DFT results

Formula, Symmetry, Case, Method, Remark, Result, measured
carborundum, P6_3mc, "Cl interstitial migration, 4H, q = -1", r2SCAN meta-GGA, -, migration barrier in the (0 0 1) plane 1.24 eV; migration barrier ΔEm in all three dimensions (upper limit) 1.82 eV, -
aluminium nitride, -, "N-vacancy-assisted migration of N-site O, q = +2", HSE06 hybrid DFT, "The guest and the vacancy have formal charges of one sign, so they may repel, and be kept together only by the definition", migration barrier in the (0 0 1) plane 4.61 eV; peak energy of the highest guest-atom jump 4.42 eV, -
zirconium(IV) silicate, -, "Ti interstitial migration, zircon-type, q = +2, unpaired electrons: 2", RPA+ on HSE06's orbitals, this method missed its lab check, ΔEm ([0 0 1] direction) 0.32 eV, -
Ruddlesden-Popper Ba2ZrS4, -, "V_{S} migration, ion charge: -2, path: the easiest", HSE06 on a learned potential's paths, -, migration barrier 0.65 eV, -
In2O3, Ia-3, "Si migration by the vacancy mechanism, bixbyite, on In's site, paired with a vacancy of In, charge -2", HSE06 hybrid DFT, -, migration barrier for 3D diffusion 2.00 eV; peak energy of the highest guest-atom jump 1.93 eV, -
zinc telluride, -, "Mo interstitial migration, q = 0", HSE06 hybrid DFT, "The search reached its limit of time before it had tried every likely hop, so a lower path is likelier than usual; At the highest saddle the closed shell isn't the lowest electronic state; If the spin changes on the way, to 4 unpaired electrons, the barrier in r2SCAN could be as low as 0.58 eV; If the spin changes on the way, to 4 unpaired electrons, the barrier in HSE06 could be as low as 0.59 eV; If the spin changes on the way, to 2 unpaired electrons, the barrier in r2SCAN in the smaller cell could be as low as 1.16 eV", migration barrier for 3D diffusion 2.03 eV, -
titanium(IV) oxide, -, "Ti-vacancy-assisted migration of Ti-site Y, rutile, q = -5", RPA+ on r²SCAN's orbitals, "The guest and the vacancy have formal charges of one sign, so they may repel, and be kept together only by the definition; this method missed its lab check", ΔEm ([0 0 1] direction) 2.19 eV, -
gallium monophosphide, -, "vanadium interstitial migration, q = +2, unpaired electrons: 3", r2SCAN meta-GGA, -, activation energy for 3D migration 1.58 eV, -
indium monophosphide, -, "Cl interstitial migration, q = +1", CCSD(T) embedded in RPA+, not checked against measurements, activation energy for 3D migration 1.26 eV, -
ZrO2, P21/c, "Ga migration by the vacancy mechanism, monoclinic, on Zr's site, paired with a vacancy of Zr, charge -5", HSE06 hybrid DFT, "The guest and the vacancy have formal charges of one sign, so they may repel, and be kept together only by the definition", barrier to migration in the [0 1 0] direction 2.60 eV; peak energy of the highest guest-atom jump 1.27 eV, -
wolfram, -, W-vacancy-assisted migration of W-site Co, r2SCAN meta-GGA, -, migration barrier for 3D diffusion 1.84 eV; peak energy of the highest guest-atom jump 0.92 eV; activation energy for diffusion (Ea) 5.36 eV; vacancy formation energy 3.67 eV; solute–vacancy pair binding energy (negative = repulsive) 0.15 eV, "W (phase not stated): activation energy of diffusion 418 kJ/mol (for Co, 1365 to 1533 K)"
yttrium(III) oxide, Ia-3, "Sb interstitial migration, bixbyite, q = +5", r2SCAN meta-GGA, "r2SCAN's barrier changed by -0.42 eV from the smaller supercell to the larger, so it may not be converged in the cell's size; In r2SCAN a form with the displaced host atom further from the guest, or the host further rearranged, lies up to 0.3 eV below the lowest compact form", migration barrier for 3D diffusion 1.95 eV, -